First-principles data

We ran r2SCANh on Al3Ga3In2P8 (P3m1) and found that its calculated smallest direct gap is 1.975 eV.